DFT results

MS-B86bl run on Ag15In4Sb (P4/mmm), neutral In vacancy (site 2 of 2), 40-atom cell finished: density of states within about 0.4 eV of the Fermi level = 0.294 states/eV per atom
rev-vdW-DF2 run on Y3CTe (Cmcm) finished: density of states within about 0.4 eV of the Fermi level = 0.774 states/eV per atom
r2SCAN-L run on MoCuAl2 (Cmmm) finished: density of states within about 0.4 eV of the Fermi level = 0.394 states/eV per atom
PBEsol run on Ti3TaGa2N2 (P3m1), manganese on the titanium site (site 2 of 3), 1 in 12 finished: density of states within about 0.4 eV of the Fermi level = 0.470 states/eV per atom, spin polarisation near the Fermi level = 1.43 %, net spin moment of the cell = 2.458 μB, largest spin moment on one atom = 2.357 μB
PBEsol run on Ta5VNi2 (P-4m2) finished: density of states within about 0.4 eV of the Fermi level = 1.081 states/eV per atom, highest zone-centre vibration of the computed cell = 316.8 cm⁻¹, energy of mixing from Ta3Ni and V3Ni in the Pm-3n structure = 22.84 meV/atom
r2SCAN run on CaHf3N4 (P6_3/mmc), zirconium on the hafnium site (site 1 of 2), 5.56% Zr finished: density of states within about 0.4 eV of the Fermi level = 0.226 states/eV per atom
HSE06 run on TiCuAl (I4mm), neutral titanium vacancy, 27-atom cell finished: density of states within about 0.4 eV of the Fermi level = 0.461 states/eV per atom
TM run on delta-Al3Ni2, lithium on the aluminum site (6-fold site), 1 in 18 finished: density of states within about 0.4 eV of the Fermi level = 0.332 states/eV per atom
LDA run on Y7Sc7Te2Se12 (R3), far pair finished: density of states within about 0.4 eV of the Fermi level = 0.601 states/eV per atom
HSE06 run on La2Rh3ZnSi4 (P-4m2), neutral silicon vacancy (site 2 of 3), 40-atom cell finished: density of states within about 0.4 eV of the Fermi level = 0.495 states/eV per atom
PBEsol run on VCo7 (Fm-3m), tantalum on the vanadium site, 1 in 4 (remark: doubtful) finished: density of states within about 0.4 eV of the Fermi level = 1.216 states/eV per atom, spin polarisation near the Fermi level = -35.37 %, net spin moment of the cell = 32.41 μB, largest spin moment on one atom = 1.644 μB
r2SCAN+SOC run on B2 RuAl (Pm-3m), Ta substituting for Ru, 1 in 16 finished: density of states within about 0.4 eV of the Fermi level = 0.573 states/eV per atom
GAM run on YTi2Rh2 (I4/mmm), neutral rhodium vacancy, 25-atom cell finished: density of states within about 0.4 eV of the Fermi level = 1.126 states/eV per atom
PBEsol run on Sc3ZnAl2 (P4/mmm), gallium on the zinc site, 1 in 4 finished: density of states within about 0.4 eV of the Fermi level = 0.549 states/eV per atom
r2SCAN+SOC run on Sr3LaIn4 (P4/mmm) finished: density of states within about 0.4 eV of the Fermi level = 0.540 states/eV per atom
r2SCAN+SOC run on Zr3TaWC5 (R3m), vanadium on the zirconium site (site 3 of 3), 1 in 12 finished: density of states within about 0.4 eV of the Fermi level = 0.228 states/eV per atom
vdW-DF-cx run on CaAu2 (Imma) finished: density of states within about 0.4 eV of the Fermi level = 0.328 states/eV per atom
HSE06 run on La5AgPb3 (P63/mcm), Sr substituting for La (14-fold site), 1 in 20 finished: density of states within about 0.4 eV of the Fermi level = 0.694 states/eV per atom
PBEsol run on Ti2TaCo8Al (Pmm2) finished: density of states within about 0.4 eV of the Fermi level = 1.372 states/eV per atom, largest spin moment on one atom = 0.278 μB
r2SCAN+D3(BJ) run on NbSn2S6 (R-3), neutral lithium at an interstitial site, 36-atom cell finished: density of states within about 0.4 eV of the Fermi level = 0.236 states/eV per atom
vdW-DF-C09 run on C54 titanium disilicide (Fddd) finished: density of states within about 0.4 eV of the Fermi level = 0.371 states/eV per atom
BEEF-vdW run on Fe2PtAl3 (P4/mmm) finished: density of states within about 0.4 eV of the Fermi level = 0.782 states/eV per atom, spin polarisation near the Fermi level = -17.67 %, largest spin moment on one atom = 0.181 μB
HSE12s run on A15 Mo3Sn (Pm-3n) finished: density of states within about 0.4 eV of the Fermi level = 0.462 states/eV per atom
r2SCAN run on LaPd2Al2 (P4/nmm) finished: density of states within about 0.4 eV of the Fermi level = 0.664 states/eV per atom
r2SCAN+rVV10 run on NbMnPd14 (P4/mmm), neutral palladium vacancy (site 2 of 5), 32-atom cell finished: density of states within about 0.4 eV of the Fermi level = 0.954 states/eV per atom, spin polarisation near the Fermi level = -7.00 %, net spin moment of the cell = 10.08 μB, largest spin moment on one atom = 4.231 μB
r2SCAN+D3(BJ)-ATM run on Ag3Zn2Al6 (R-3m), tin on the aluminum site (next to 9 Al and 3 Zn), 1 in 24 finished: density of states within about 0.4 eV of the Fermi level = 0.312 states/eV per atom
PBEsol run on Sc4PtPd2Zn (R-3m) finished: density of states within about 0.4 eV of the Fermi level = 0.747 states/eV per atom
HSE12s run on La2RuNi3Si4 (P-4m2) finished: density of states within about 0.4 eV of the Fermi level = 0.338 states/eV per atom
LAK run on MgSnS2 (Pmmm), neutral sulfur vacancy (next to 6 Mg), 24-atom cell finished: density of states within about 0.4 eV of the Fermi level = 0.057 states/eV per atom
HSE06 run on beta1-trinickel silicide, palladium on the nickel site, 1 in 24 finished: density of states within about 0.4 eV of the Fermi level = 0.402 states/eV per atom
r2SCAN+SOC run on BaSrMgTaO6 (F-43m) finished: density of states within about 0.4 eV of the Fermi level = 0.673 states/eV per atom
HSE03 run on Ta2WMo2Si3 (C2/c) finished: density of states within about 0.4 eV of the Fermi level = 0.394 states/eV per atom